DFT results

| crystal | case | method | Hf-Si distance at the transition state (a bond that the reaction forms) [Å] | C-Si distance at the transition state (a bond that the reaction forms) [Å] | Hf-C distance at the transition state (a bond that the reaction breaks) [Å] | Si-Si distance at the transition state (a bond that the reaction breaks) [Å] | lower bound on the transition state's imaginary frequency [cm-1] |
|---|---|---|---|---|---|---|---|
| Si(100)-(2×1) with H-Si-Si-H surface dimers (one H per dimer atom) | reaction HfCp2Me2 → Hf(C5H5)2Me* + Me* (opening one of the surface's Si-Si bonds; HfCp2Me2 = bis(cyclopentadienyl)dimethylhafnium), 1.18 nm² cell | r2SCAN+rVV10 | 3.42 | 2.25 | 2.72 | 2.39 | 348 |